First-principles data

We ran DFT-HSE06 on oxygen interstitial near the heterointerface of an amorphous HfO2 film on amorphous InGaZnO4 (0.7 Å deep in amorphous InGaZnO4 measured from interface 2, +1 state with 1 Hf, 1 In and 1 O neighbours, -2 state with 2 Hf and 1 In neighbours) (remark: one site in one model; this method missed its lab check) and found that its isotropic O-17 hyperfine coupling of the atom with the most spin (charge state -1) is -86.0 MHz.
When Ga substituting for Hf near the a-HfO2/a-InGa3Zn2O8 interface (at a depth of 0.5 Å in amorphous HfO2 from interface 1, 6-fold coordinated by O) is calculated with DFT-HSE06 (remark: one site in one model; this method missed its lab check), the isotropic O-17 hyperfine coupling of the atom with the most spin (charge state 0) is -45.0 MHz.
We ran DFT-HSE06 on interstitial O near the monoclinic HfO2(001)/amorphous SiO2 interface (0.3 Å into the monoclinic HfO2 from interface 2, bonded to 2 Si at charge +2, bonded to 2 Si at charge -2) (remark: one site in one model; the defect moves or rebonds away from this site; this method missed its lab check) and found that its isotropic O-17 hyperfine coupling of the atom with the most spin (charge state -1) is -45.9 MHz.
We ran DFT-HSE06 on oxygen interstitial near the heterointerface of an amorphous SiO2 film on amorphous InGaZnO4 (site in a-InGaZnO4 at 3.7 Å from interface no. 1, bound to 1 O in the +2 state and to 2 Ga plus 1 In in the -2 state) (remark: one site in one model; its depth differs with its charge; this method missed its lab check) and found that its isotropic O-17 hyperfine coupling of the atom with the most spin (charge state +1) is -53.5 MHz.
When indium vacancy with incorporated hydrogen near the interface between amorphous HfO2 and the amorphous In2O3 beneath it (0.8 Å deep in a-In2O3, measured from interface 1) is calculated with DFT-HSE06 (remark: one site in one model; this method missed its lab check), the isotropic O-17 hyperfine coupling of the atom with the most spin (charge state +1) is -71.1 MHz.